A C_N center (site 2 of 2) in Sc4ZnN3 (P63/mmc, #194) (with 5.56% carbon) was studied in DFT-r2SCAN, where its DOS within ~0.4 eV of EF equals 0.374 states/eV per atom.